First-principles data

[LAK] AlRh3Ca2 in R-3m, rhombohedral (remark: doubtful: it includes the strain energy of another functional's geometry): ΔH_f = -0.63 eV atom⁻¹